Computed values

Compound  Space group  System  Method  Remark  Result
tetragonal CrInMgO4  No. 91  300 K  r2SCAN+U  -  cubic anharmonic force as a percentage of the harmonic force at classical thermal displacements 15; percentage contribution of four-phonon processes to the scattering of heat-carrying phonons 3; percentage contribution of tunneling to thermal conductivity 2
Ag2HgGeTe3S  Cm  holes  HSE06+SOC  -  S (900 K, doping 1e+18 cm⁻³) 169 uV/K; S (900 K, doping 1e+19 cm⁻³) 414 uV/K; S (900 K, doping 1e+20 cm⁻³) 250 uV/K; S (900 K, doping 1e+21 cm⁻³) 117 uV/K
tetragonal ordered Ba0.5Ca0.5Te2  No. 125  -  r2SCAN+rVV10  -  specific heat at constant volume at 298 K 0.213 kJ/(kg K)
tetragonal PdSe  No. 84  electrons in the conduction band  r2SCAN+SOC  The undoped crystal's own electrons and holes change the coefficient by 10 μV/K or more up to 10²⁰ per cm³ at 300 K, up to 10²⁰ at 600 K and up to 10²⁰ at 900 K, and the second set's often at heavier doping and lower temperature too. Those values, of which some even have their sign reversed, hang on the overlap, and on giving electrons and holes the same relaxation time. r2SCAN can close a real gap. HSE06 gives these bands a gap of 0.29 eV  S (900 K, doping 1e+18 cm⁻³) -38 uV/K; S (900 K, doping 1e+19 cm⁻³) -40 uV/K; S (900 K, doping 1e+20 cm⁻³) -59 uV/K; S (900 K, doping 1e+21 cm⁻³) -87 uV/K